| crystal | symmetry | system | functional | volume [Å³ per atom] |
|---|---|---|---|---|
| ordered Ba0.25Ca0.75GeO3 | Pm | (100) plane strained biaxially by -3.6% | DFT (PBEsol) | 10.3 |
| Ag2SiSe2S | Cmc21 | - | DFT (PBEsol) | 22.5 |